At the r²SCAN level, BaSrOSe (space group P4/nmm) shows a V/N of 27 A^3/atom.
According to GGA-PBE, Al2ZnLu2Eu (space group I4/mmm, No. 139) has a magnetization M of 0.0 μB per atom.